PET-OMat-S (machine-learned potential) predicts that Al₃InAsSb₃ (Cm) (under 3 GPa pressure) (remark: without LO-TO splitting) has a highest Γ-point phonon frequency of 361 cm-1. PBEsol gives Zn₅CdSe₆ (P3m1) a volume of 23.3 A^3/atom.